DFT results

| formula | symmetry | case | method | work function φ [eV] | lab value |
|---|---|---|---|---|---|
| VW3 | Cmmm | (010) surface, 8.9 Å film | r²SCAN+SOC | 4.87 | - |
| MnP-type NiSi | - | (001) slab, 8.5 Å film | PBE | 4.53 | NiSi (Pnma): work function 4.82 eV |